formula  symmetry  functional  remark  formation energy [eV atom⁻¹]
RbMgCrBr6  #149  r²SCAN  -  -1.6
Fe5Sn  #164  HSE  doubtful: it includes the strain energy of another functional's geometry  0.0
Ti2Mo2Ru  I4/mmm  rMS-RPBEl  doubtful: it includes the strain energy of another functional's geometry  -0.4
thortveitite-type In2Si2O7  -  LDA  doubtful: it includes the strain energy of another functional's geometry  -2.6
ZrFe4Si2  P42/mnm  r²SCAN+rVV10  -  -0.4
ZrRuCoGa  #216  LDA  doubtful: it includes the strain energy of another functional's geometry  -0.5
Sr3LaPd4As4  #12  GGA-PBEsol  -  -1.0
Rb3RhF6  #164  LDA  doubtful: it includes the strain energy of another functional's geometry  -2.5
IrSnTe4  #12  optB88-vdW  doubtful: it includes the strain energy of another functional's geometry  -0.1
Co4NiCu2  #160  GGA-PBEsol  -  0.1
MnGe2  #140  r²SCAN  -  0.1
Cu2SnCl6  R3  r²SCAN+D3(BJ)  -  -0.9